r2SCAN molecular dynamics run on MgO (Fm-3m), recoiling O atom, bonded to 6 Mg, 184-atom cell at 0 K, kicked along [-0.38 0.53 1], 33° from pointing at a bonded neighbour, on a line that passes 1.1 Å from the Mg atom 1.8 Å ahead (remark: this method missed its lab check in oxides) finished: displacement threshold T_d for residual damage of any type = 34.2 eV, displacement threshold T_d for generating any Frenkel pair = 34.2 eV
r2SCAN molecular dynamics run on silicon (Fd-3m, No. 227), recoil event initiated on the silicon sublattice, T = 0 K, 144 atoms, CN = 4 (Si), initial velocity along [-0.46 -1 -0.53], 60° off the PKA→bonded neighbor vector, impact parameter b = 0.8 Å to Si 4.4 Å ahead (remark: not checked against measurements; may be too low, as the damage wasn't relaxed) finished: displacement threshold T_d for residual damage of any type = 12.5 eV, displacement threshold T_d for generating any Frenkel pair = 12.5 eV
r2SCAN molecular dynamics run on silica, recoil event initiated on the oxygen sublattice, α-quartz structure, PKA coordinated by 2 Si, 180-atom supercell, T = 0 K, recoil direction ~3° from [0001] and 68° from the direction to a bonded neighbor, impact parameter 1.2 Å to the O atom 3.0 Å ahead (remark: this method missed its lab check in oxides) finished: displacement threshold T_d for residual damage of any type = 13.7 eV, displacement threshold T_d for generating any Frenkel pair = 13.7 eV
r2SCAN molecular dynamics run on carbon (Fd-3m, No. 227), recoil event initiated on the carbon sublattice, T = 0 K, 184 atoms, CN = 4 (C), initial velocity along [0.69 1 -0.38], 54° off the PKA→bonded neighbor vector, impact parameter b = 0.8 Å to C 4.3 Å ahead (remark: not checked against measurements) finished: displacement threshold T_d for residual damage of any type = 44.8 eV, displacement threshold T_d for generating any Frenkel pair = 44.8 eV
r2SCAN molecular dynamics run on silicon carbide (P63mc, No. 186), recoil event initiated on the silicon sublattice, primary knock-on atom with 4 bonds to C on one of the crystallographically distinct 4H sites, supercell of 192 atoms at 0 K, launched in the [1 -0.01 -0.99 -0.23] direction, 4° from head-on to a bonded atom, along a line missing the carbon atom 1.9 Å ahead by 0.1 Å (remark: not checked against measurements) finished: displacement threshold T_d for residual damage of any type = 19.7 eV, displacement threshold T_d for generating any Frenkel pair = 19.7 eV